First-principles data

Formula  Symmetry  Theory  Result
La₃Ni₄P₄  Immm, #71  DFT-r2SCAN  minimum nickel–phosphorus bond distance d_min 2.24 Å; minimum lanthanum–nickel bond distance d_min 3.02 Å
YPdPtZn  R3m, #160  DFT-r2SCAN  minimum platinum–zinc bond distance d_min 2.59 Å; minimum palladium–zinc bond distance d_min 2.63 Å; minimum yttrium–palladium bond distance d_min 2.90 Å
NiRhRuO₆  P3̄1c, #163  r2SCAN+U  minimum ruthenium–oxygen bond distance d_min 1.95 Å; minimum rhodium–oxygen bond distance d_min 1.96 Å; minimum nickel–oxygen bond distance d_min 2.06 Å
NiFeGaO₄  Imma, #74  r2SCAN+U  minimum iron–oxygen bond distance d_min 1.88 Å; minimum gallium–oxygen bond distance d_min 1.97 Å; minimum nickel–oxygen bond distance d_min 2.04 Å
Sc2AgGa3  Pmm2  DFT-r2SCAN  nearest-neighbour Ga–Ga distance 2.51 Å; minimum silver–gallium bond distance d_min 2.53 Å; minimum scandium–gallium bond distance d_min 2.94 Å
K2YSbSe4  P2/m  r2SCAN+rVV10  minimum yttrium–selenium bond distance d_min 2.88 Å; minimum antimony–selenium bond distance d_min 2.89 Å; minimum potassium–selenium bond distance d_min 3.26 Å
BaLaMgTaO6  F-43m  DFT-r2SCAN  minimum tantalum–oxygen bond distance d_min 1.98 Å; minimum magnesium–oxygen bond distance d_min 2.05 Å; minimum barium–oxygen bond distance d_min 2.85 Å; minimum lanthanum–oxygen bond distance d_min 2.85 Å
FeCo₂Rh₉  P4/mmm, #123  DFT-r2SCAN  minimum cobalt–rhodium bond distance d_min 2.65 Å; nearest-neighbour Rh–Rh distance 2.65 Å; minimum iron–rhodium bond distance d_min 2.66 Å
vanadium dioxide fluoride  P2₁2₁2₁, #19  DFT-r2SCAN  minimum vanadium–oxygen bond distance d_min 1.64 Å; minimum vanadium–fluorine bond distance d_min 1.77 Å
NaFeF₆  P4₂nm, #102  r2SCAN+U  minimum iron–fluorine bond distance d_min 1.75 Å; minimum sodium–fluorine bond distance d_min 2.24 Å
K₃BiZn₂O₆  C2/m, #12  DFT-r2SCAN  minimum bismuth–oxygen bond distance d_min 2.13 Å; minimum zinc–oxygen bond distance d_min 2.16 Å; minimum potassium–oxygen bond distance d_min 2.67 Å
Sc4ZrAl5  P4/mmm  DFT-r2SCAN  minimum scandium–aluminum bond distance d_min 2.91 Å; minimum zirconium–aluminum bond distance d_min 2.94 Å
RbNp₂F₁₁  Ibam, #72  DFT-r2SCAN  minimum neptunium–fluorine bond distance d_min 2.04 Å; minimum rubidium–fluorine bond distance d_min 2.82 Å
Sm3Cu3Sb4  I-43d  DFT-r2SCAN  minimum copper–antimony bond distance d_min 2.68 Å; minimum samarium–copper bond distance d_min 2.96 Å
Eu2VSbO7  Ima2  DFT-r2SCAN  minimum vanadium–oxygen bond distance d_min 1.78 Å; minimum antimony–oxygen bond distance d_min 1.98 Å; minimum europium–oxygen bond distance d_min 2.24 Å
C10H10N2O7S2Zn2  C2/c  r2SCAN+rVV10  minimum hydrogen–oxygen bond distance d_min 0.97 Å; minimum hydrogen–carbon bond distance d_min 1.08 Å; minimum nitrogen–carbon bond distance d_min 1.34 Å; nearest-neighbour C–C distance 1.38 Å; minimum oxygen–sulfur bond distance d_min 1.53 Å; minimum zinc–oxygen bond distance d_min 1.94 Å
BaRh4Sn6  I-42m  DFT-r2SCAN  minimum rhodium–tin bond distance d_min 2.60 Å; minimum barium–rhodium bond distance d_min 3.38 Å
Ra₂HgF₆  Immm, #71  DFT-r2SCAN  minimum mercury–fluorine bond distance d_min 2.40 Å; minimum radium–fluorine bond distance d_min 2.69 Å
ScUSe₃  Cmcm, #63  DFT-r2SCAN  minimum scandium–selenium bond distance d_min 2.63 Å; minimum uranium–selenium bond distance d_min 2.91 Å
Mg₁₁Rh₄In₉  Cmmm, #65  DFT-r2SCAN  minimum magnesium–rhodium bond distance d_min 2.68 Å; minimum rhodium–indium bond distance d_min 2.85 Å; minimum magnesium–indium bond distance d_min 2.93 Å
Ta4Nb4Tc  I4/mmm  DFT-r2SCAN  minimum tantalum–technetium bond distance d_min 2.77 Å; nearest-neighbour Nb–Nb distance 2.82 Å
Cr₂CoPt₉  P4/mmm, #123  DFT-r2SCAN  minimum cobalt–platinum bond distance d_min 2.73 Å; nearest-neighbour Pt–Pt distance 2.73 Å; minimum chromium–platinum bond distance d_min 2.76 Å
Pd₂Sn₄Sb  R3̄m, #166  DFT-r2SCAN  minimum palladium–tin bond distance d_min 2.75 Å; minimum palladium–antimony bond distance d_min 2.95 Å
Rb2TlFeCl6  R-3m  r2SCAN+U+rVV10  minimum iron–chlorine bond distance d_min 2.39 Å; minimum thallium–chlorine bond distance d_min 3.00 Å; minimum rubidium–chlorine bond distance d_min 3.42 Å
Rb₂PbCdF₆  Fm3̄m, #225  DFT-r2SCAN  minimum cadmium–fluorine bond distance d_min 2.21 Å; minimum lead–fluorine bond distance d_min 2.39 Å; minimum rubidium–fluorine bond distance d_min 3.26 Å
La₂Pt₄ZnGa₃  P4̄m2, #115  DFT-r2SCAN  minimum platinum–gallium bond distance d_min 2.52 Å; minimum platinum–zinc bond distance d_min 2.58 Å; minimum lanthanum–platinum bond distance d_min 3.24 Å
Na₂CdO₂  P2₁/c, #14  DFT-r2SCAN  minimum cadmium–oxygen bond distance d_min 2.12 Å; minimum sodium–oxygen bond distance d_min 2.27 Å
Hf₃Pd₂Cu₂As₄  Pm, #6  DFT-r2SCAN  minimum copper–arsenic bond distance d_min 2.39 Å; minimum palladium–arsenic bond distance d_min 2.49 Å; minimum hafnium–arsenic bond distance d_min 2.63 Å
Ca2MgAu2  P4/mbm  DFT-r2SCAN  nearest-neighbour Au–Au distance 2.93 Å; minimum calcium–gold bond distance d_min 2.99 Å; minimum magnesium–gold bond distance d_min 2.99 Å
MgNi2Sb  Fm-3m  DFT-r2SCAN  minimum magnesium–nickel bond distance d_min 2.65 Å; minimum nickel–antimony bond distance d_min 2.65 Å
KTlMgF₄  I4mm, #107  DFT-r2SCAN  minimum magnesium–fluorine bond distance d_min 1.98 Å; minimum thallium–fluorine bond distance d_min 2.75 Å; minimum potassium–fluorine bond distance d_min 2.81 Å
ordered Hf₀.₅Ti₀.₅CoIrAl  P4̄m2, #115  DFT-r2SCAN  minimum cobalt–aluminum bond distance d_min 2.60 Å; minimum titanium–cobalt bond distance d_min 2.60 Å; minimum iridium–aluminum bond distance d_min 2.61 Å; minimum titanium–iridium bond distance d_min 2.61 Å; minimum hafnium–iridium bond distance d_min 2.67 Å